Calculated properties

r2SCAN with spin-orbit coupling predicts that monoclinic NaPbBiTe3 (No. 8) has a r²SCAN spin-splitting energy ΔE at the VBM of 34 meV, a r2SCAN-calculated Rashba SOC parameter α of the VB edge of 1.59 eV Å, a single-axis spin fraction at the valence band edge in r²SCAN of 100 %, an overall single-axis fraction of the VBM spin texture (r2SCAN) of 100 % and a r²SCAN spin-splitting energy ΔE at the CBM of 240 meV.
r2SCAN with spin-orbit coupling gives monoclinic K2Na2TeO5 (No. 5) a r²SCAN spin-splitting energy ΔE at the VBM of 1 meV, a r2SCAN-calculated Rashba SOC parameter α of the VB edge of 0.00 eV Å, a r²SCAN spin-splitting energy ΔE at the CBM of 0.000 meV, a r²SCAN conduction-band-edge Rashba constant of 0.03 eV Å and a ΔE_valley (VBM, r2SCAN) of 0.000 meV.
r2SCAN with spin-orbit coupling gives rhombohedral BaZrSe3 (No. 148) a r²SCAN spin-splitting energy ΔE at the VBM of 0.000 meV, a r2SCAN-calculated Rashba SOC parameter α of the VB edge of 0.00 eV Å, a r²SCAN spin-splitting energy ΔE at the CBM of 0.000 meV, a r²SCAN conduction-band-edge Rashba constant of 0.00 eV Å and a ΔE_valley (VBM, r2SCAN) of 0.000 meV.
r2SCAN with spin-orbit coupling gives monoclinic RbAuBr4 (No. 14) a r²SCAN spin-splitting energy ΔE at the VBM of 0.000 meV, a r2SCAN-calculated Rashba SOC parameter α of the VB edge of 0.00 eV Å, a r²SCAN spin-splitting energy ΔE at the CBM of 0.000 meV, a r²SCAN conduction-band-edge Rashba constant of 0.00 eV Å and a ΔE_valley (VBM, r2SCAN) of 0.000 meV.
r2SCAN with spin-orbit coupling predicts that hexagonal IrTeBr (No. 186) has a r²SCAN spin-splitting energy ΔE at the VBM of 237 meV, a r²SCAN spin-splitting energy ΔE at the CBM of 34 meV and a ΔE_valley (VBM, r2SCAN) of 237 meV.
r2SCAN with spin-orbit coupling gives cubic Tl3VO4 (No. 217) a r²SCAN spin-splitting energy ΔE at the VBM of 0.000 meV, a conduction-band split-off energy (r2SCAN) of 0.428 eV, a r²SCAN spin-splitting energy ΔE at the CBM of 0.000 meV, a r²SCAN conduction-band-edge Rashba constant of 0.00 eV Å and a ΔE_valley (VBM, r2SCAN) of 0.000 meV.
r2SCAN with spin-orbit coupling gives orthorhombic TlBiSeBr2 (No. 62) a r²SCAN spin-splitting energy ΔE at the VBM of 0.000 meV, a r2SCAN-calculated Rashba SOC parameter α of the VB edge of 0.00 eV Å, a r²SCAN spin-splitting energy ΔE at the CBM of 0.000 meV, a r²SCAN conduction-band-edge Rashba constant of 0.00 eV Å and a ΔE_valley (VBM, r2SCAN) of 0.000 meV.
r2SCAN with spin-orbit coupling gives K3Cu3Sb2 (R-3m) a r²SCAN spin-splitting energy ΔE at the VBM of 0.000 meV, a r2SCAN-calculated Rashba SOC parameter α of the VB edge of 0.00 eV Å, a r²SCAN spin-splitting energy ΔE at the CBM of 0.000 meV, a r²SCAN conduction-band-edge Rashba constant of 0.00 eV Å and a ΔE_valley (VBM, r2SCAN) of 0.000 meV.
r2SCAN with spin-orbit coupling gives tetragonal Ac2TeSeF2 (No. 129) a r²SCAN spin-splitting energy ΔE at the VBM of 0.000 meV, a r2SCAN-calculated Rashba SOC parameter α of the VB edge of 0.00 eV Å, a r²SCAN spin-splitting energy ΔE at the CBM of 0.000 meV, a r²SCAN conduction-band-edge Rashba constant of 0.00 eV Å and a ΔE_valley (VBM, r2SCAN) of 0.000 meV.
r2SCAN with spin-orbit coupling gives trigonal BiTeI (No. 156) a r²SCAN spin-splitting energy ΔE at the VBM of 213 meV, a r2SCAN-calculated Rashba SOC parameter α of the VB edge of 2.27 eV Å, a single-axis spin fraction at the valence band edge in r²SCAN of 50 %, an overall single-axis fraction of the VBM spin texture (r2SCAN) of 50 % and a r²SCAN spin-splitting energy ΔE at the CBM of 284 meV.
r2SCAN with spin-orbit coupling predicts that rhombohedral MgIn2Te4 (No. 166) has a r²SCAN spin-splitting energy ΔE at the VBM of 0.000 meV, a r2SCAN-calculated Rashba SOC parameter α of the VB edge of 0.00 eV Å, a r²SCAN spin-splitting energy ΔE at the CBM of 0.000 meV, a r²SCAN conduction-band-edge Rashba constant of 0.00 eV Å and a ΔE_valley (VBM, r2SCAN) of 0.000 meV.
r2SCAN with spin-orbit coupling predicts that hexagonal LiBaBi (No. 194) has a r²SCAN spin-splitting energy ΔE at the VBM of 0.000 meV, a r2SCAN-calculated Rashba SOC parameter α of the VB edge of 0.00 eV Å, a r²SCAN spin-splitting energy ΔE at the CBM of 0.000 meV, a r²SCAN conduction-band-edge Rashba constant of 0.00 eV Å and a ΔE_valley (VBM, r2SCAN) of 0.000 meV.
r2SCAN with spin-orbit coupling gives trigonal Mg2ZrBr6 (No. 156) a r²SCAN spin-splitting energy ΔE at the VBM of 86 meV, a r²SCAN spin-splitting energy ΔE at the CBM of 2 meV and a ΔE_valley (VBM, r2SCAN) of 86 meV.
r2SCAN with spin-orbit coupling gives orthorhombic HfGeTe4 (No. 36) a r²SCAN spin-splitting energy ΔE at the VBM of 7 meV, a r2SCAN-calculated Rashba SOC parameter α of the VB edge of 0.28 eV Å, a single-axis spin fraction at the valence band edge in r²SCAN of 99 %, an overall single-axis fraction of the VBM spin texture (r2SCAN) of 98 % and a r²SCAN spin-splitting energy ΔE at the CBM of 3 meV.
r2SCAN with spin-orbit coupling predicts that orthorhombic LuAcS3 (No. 62) has a r²SCAN spin-splitting energy ΔE at the VBM of 0.000 meV, a r2SCAN-calculated Rashba SOC parameter α of the VB edge of 0.00 eV Å, a r²SCAN spin-splitting energy ΔE at the CBM of 0.000 meV, a r²SCAN conduction-band-edge Rashba constant of 0.00 eV Å and a ΔE_valley (VBM, r2SCAN) of 0.000 meV.
r2SCAN with spin-orbit coupling predicts that cubic Cs2KYBr6 (No. 225) has a r²SCAN spin-splitting energy ΔE at the VBM of 0.000 meV, a r2SCAN-calculated Rashba SOC parameter α of the VB edge of 0.00 eV Å, a r²SCAN spin-splitting energy ΔE at the CBM of 0.000 meV, a r²SCAN conduction-band-edge Rashba constant of 0.00 eV Å and a ΔE_valley (VBM, r2SCAN) of 0.000 meV.
r2SCAN with spin-orbit coupling predicts that trigonal Cs2RbPtAu (No. 156) has a r²SCAN spin-splitting energy ΔE at the VBM of 5 meV, a r2SCAN-calculated Rashba SOC parameter α of the VB edge of 0.03 eV Å, a r²SCAN spin-splitting energy ΔE at the CBM of 4 meV, a r²SCAN conduction-band-edge Rashba constant of 0.17 eV Å and a uniaxial spin fraction at the CB edge (r2SCAN) of 52 %.
r2SCAN with spin-orbit coupling predicts that cubic Cs2TlAlH6 (No. 225) has a r²SCAN spin-splitting energy ΔE at the VBM of 0.000 meV, a r2SCAN-calculated Rashba SOC parameter α of the VB edge of 0.00 eV Å, a r²SCAN spin-splitting energy ΔE at the CBM of 0.000 meV, a r²SCAN conduction-band-edge Rashba constant of 0.00 eV Å and a ΔE_valley (VBM, r2SCAN) of 0.000 meV.
r2SCAN with spin-orbit coupling gives monoclinic OsAsTe (No. 4) a r²SCAN spin-splitting energy ΔE at the VBM of 9 meV, a r2SCAN-calculated Rashba SOC parameter α of the VB edge of 0.14 eV Å, a single-axis spin fraction at the valence band edge in r²SCAN of 86 %, an overall single-axis fraction of the VBM spin texture (r2SCAN) of 80 % and a r²SCAN spin-splitting energy ΔE at the CBM of 5 meV.
r2SCAN with spin-orbit coupling gives orthorhombic Rb2AuAs (No. 63) a r²SCAN spin-splitting energy ΔE at the VBM of 0.000 meV, a r2SCAN-calculated Rashba SOC parameter α of the VB edge of 0.00 eV Å, a r²SCAN spin-splitting energy ΔE at the CBM of 0.000 meV, a r²SCAN conduction-band-edge Rashba constant of 0.00 eV Å and a ΔE_valley (VBM, r2SCAN) of 0.000 meV.
r2SCAN with spin-orbit coupling gives stibnite-type Bi2S3 a r²SCAN spin-splitting energy ΔE at the VBM of 0.000 meV, a r2SCAN-calculated Rashba SOC parameter α of the VB edge of 0.00 eV Å, a r²SCAN spin-splitting energy ΔE at the CBM of 0.000 meV, a r²SCAN conduction-band-edge Rashba constant of 0.00 eV Å and a ΔE_valley (VBM, r2SCAN) of 0.000 meV.
r2SCAN with spin-orbit coupling gives hexagonal CsScSe2 (No. 194) a r²SCAN spin-splitting energy ΔE at the VBM of 0.000 meV, a r2SCAN-calculated Rashba SOC parameter α of the VB edge of 0.00 eV Å, a r²SCAN spin-splitting energy ΔE at the CBM of 0.000 meV, a r²SCAN conduction-band-edge Rashba constant of 0.00 eV Å and a ΔE_valley (VBM, r2SCAN) of 0.000 meV.
r2SCAN with spin-orbit coupling predicts that SrRe2N4 (Cmm2) has a r²SCAN spin-splitting energy ΔE at the VBM of 0.000 meV, a r2SCAN-calculated Rashba SOC parameter α of the VB edge of 0.01 eV Å, a r²SCAN spin-splitting energy ΔE at the CBM of 4 meV and a ΔE_valley (VBM, r2SCAN) of 0.000 meV.
r2SCAN with spin-orbit coupling predicts that TlBiSeI2 (P21/m) has a r²SCAN spin-splitting energy ΔE at the VBM of 0.000 meV, a r2SCAN-calculated Rashba SOC parameter α of the VB edge of 0.00 eV Å, a r²SCAN spin-splitting energy ΔE at the CBM of 0.000 meV, a r²SCAN conduction-band-edge Rashba constant of 0.00 eV Å and a ΔE_valley (VBM, r2SCAN) of 0.000 meV.